Calculated properties

| Compound | Case | Functional | Remark | Result |
|---|---|---|---|---|
| amorphous In-Ga-Zn oxide (In:Ga:Zn = 2:1:3) | O atom (bonded to 4 In; 3.71 Å from the defect) at interstitial H (charge -1; as a hydroxyl; nearest metals In at 2.3 Å, In at 2.5 Å, Zn at 2.5 Å, Zn at 2.6 Å and Zn at 2.7 Å) | HSE06 on r2SCAN geometries | such values missed their lab check; a learned potential made the glass; metals trap two of the electrons, and in HSE06 such forms are almost never as stable as charge +1 | NQCC C_Q for ¹⁷O -1.41 MHz |
| gallium zinc oxide (amorphous, 1 Ga per 1 Zn) | O atom (of a hydroxyl; neighbours Ga at 1.98 Å (which has 5 O), Zn at 1.98 Å (4 O), Zn at 2.00 Å (4 O); H at 1.019 Å; 1.02 Å from the defect) at interstitial H (charge +1; as a hydroxyl; nearest metals Zn at 2.3 Å, Ga at 2.3 Å, Zn at 2.4 Å, Ga at 2.6 Å and Ga at 2.6 Å) | LAK on r2SCAN geometries | such values missed their lab check; a learned potential made the glass | NQCC C_Q for ¹⁷O -3.17 MHz; electric field gradient asymmetry parameter 0.17 |
| indium zinc oxide (amorphous, 1 In per 3 Zn) | O atom (bonded to 2 In and 2 Zn; 3.69 Å from the defect) at interstitial H (charge +1; as a hydroxyl; nearest metals Zn at 2.4 Å, Zn at 2.5 Å, In at 2.6 Å, In at 2.7 Å and In at 2.7 Å) | HSE06 on r2SCAN geometries | such values missed their lab check; a learned potential made the glass | NQCC C_Q for ¹⁷O 3.00 MHz |
| amorphous phase of In-Ga-Zn-O with 2:1:2 cation stoichiometry | O atom (bonded to 2 In and 1 Zn; to 2 In, 1 Ga and 1 Zn without the defect; 3.25 Å from the defect) at an O vacancy holding two H (charge +2; as one H on metal and a hydroxyl; the missing O was bonded to 3 In and 1 Zn; nearest metals Zn at 1.9 Å, In at 2.1 Å, In at 2.2 Å, Ga at 3.7 Å and In at 3.8 Å) | HSE06 on r2SCAN geometries | such values missed their lab check; a learned potential made the glass; the sign means little, as η is near 1 | NQCC C_Q for ¹⁷O -3.88 MHz |
| gallium zinc oxide (amorphous, 1 Ga per 5 Zn) | O atom (bonded to 2 Ga and 1 Zn; 2.51 Å from the defect) at an O vacancy holding one H (charge -1; as H on metal; the missing O was bonded to 1 Ga and 3 Zn; nearest metals Ga at 1.6 Å, Zn at 1.8 Å, Zn at 2.1 Å, Zn at 2.7 Å and Ga at 3.2 Å) | LAK on r2SCAN geometries | such values missed their lab check; a learned potential made the glass; metals trap two of the electrons, and in HSE06 such forms are almost never as stable as charge +1 | NQCC C_Q for ¹⁷O 4.69 MHz |
| amorphous phase of In-Ga-Zn-O with 1:3:2 cation stoichiometry | O atom (bonded to 1 In and 2 Ga; 2.73 Å from the defect) at interstitial H (charge -1; as H on metal; nearest metals Zn at 1.8 Å, In at 2.0 Å, Zn at 2.6 Å, Ga at 2.8 Å and Ga at 2.9 Å) | LAK on r2SCAN geometries | such values missed their lab check; a learned potential made the glass; usually not the lowest form at this charge | NQCC C_Q for ¹⁷O 2.71 MHz |
| indium gallium oxide (amorphous, 3 In per 1 Ga) | O atom (bonded to 1 In and 2 Ga at 1.83 to 2.17 Å), pristine, quenched model 6 | HSE06 on r2SCAN geometries | such values missed their lab check; a learned potential made the glass | NQCC C_Q for ¹⁷O 4.91 MHz |
| amorphous In2O3 | O atom (bonded to 4 In; 1.97 Å from the defect) at interstitial H (charge -1; as a hydroxyl; nearest metals In at 2.6 Å, In at 2.7 Å, In at 2.7 Å, In at 2.7 Å and In at 2.9 Å) | HSE06 on r2SCAN geometries | such values missed their lab check; a learned potential made the glass; it may ionize in a larger cell; metals trap two of the electrons, and in HSE06 such forms are almost never as stable as charge +1; the sign means little, as η is near 1 | NQCC C_Q for ¹⁷O -2.89 MHz |
| indium gallium oxide (amorphous, 1 In per 1 Ga) | O atom (bonded to 1 In and 2 Ga; to 2 In and 2 Ga without the defect; 2.55 Å from the defect) at an O vacancy with one H 3.3 Å away (charge -1; as H on metal; the missing O was bonded to 1 In and 2 Ga; the metals nearest to the vacant site are In at 1.5 Å, Ga at 1.7 Å, Ga at 2.7 Å, Ga at 3.5 Å and In at 3.7 Å) | HSE06 on r2SCAN geometries | such values missed their lab check; a learned potential made the glass; metals trap two of the electrons, and in HSE06 such forms are almost never as stable as charge +1; the sign means little, as η is near 1 | NQCC C_Q for ¹⁷O 4.32 MHz |
| am-Ga2O3 | O atom (bonded to 3 Ga at 1.81 to 1.97 Å) (the lower in coupling of 2 such), pristine, quenched model 7 | HSE06 on r2SCAN geometries | such values missed their lab check; a learned potential made the glass | NQCC C_Q for ¹⁷O 4.64 MHz |
| amorphous phase of In-Ga-Zn-O with 1:4:1 cation stoichiometry | O atom (bonded to 3 Ga at 1.86 to 1.96 Å), pristine, quenched model 5 | r2SCAN meta-GGA | such values missed their lab check; a learned potential made the glass | NQCC C_Q for ¹⁷O 6.09 MHz; electric field gradient asymmetry parameter 0.56 |
| indium gallium oxide (amorphous, 1 In per 5 Ga) | O atom (bonded to 3 Ga; 3.61 Å from the defect) at an O vacancy with two H 3.9 and 4.1 Å away (charge 0; as two H on metals; the missing O was bonded to 3 Ga; the metals nearest to the vacant site are Ga at 2.1 Å, Ga at 2.1 Å, Ga at 2.8 Å, Ga at 2.9 Å and Ga at 2.9 Å) | HSE06 on r2SCAN geometries | such values missed their lab check; a learned potential made the glass; includes a lasting rearrangement of the glass | NQCC C_Q for ¹⁷O 6.36 MHz |